Calculated properties

monoclinic ZrO2 (P21/c, No. 14), oxygen self-interstitial paired with the oxygen self-interstitial (O_i–O_i), most stable configuration of each charge state / r²SCAN (remark: not checked against measurements) / relaxation volume in charge state +2 with the Fermi level at the valence band maximum: 8.7 Å3 / trace of the relaxation volume tensor for q = +2, E_F at the CBM: 8.9 Å3 / change in formation energy per unit tensile biaxial strain in the (001) plane for charge state +2 with the Fermi level at the valence band maximum: -68 meV/% / ∂E_form/∂ε for [100] uniaxial loading with free lateral relaxation, tensile strain positive, charge +2, Fermi energy at the VBM: -4 meV/%
ordered GeSe0.75S0.25 (P-1, No. 2), fluorine-for-selenium substitution (F_Se), ordered alloy, Wyckoff position 2i, coordinated by 3 Ge at an average distance of 2.57 Å / r²SCAN+rVV10 with HSE06 band edges (remark: this method missed its lab check) / q_max (stable charge states): 1 e / lowest thermodynamically stable charge state: -1 e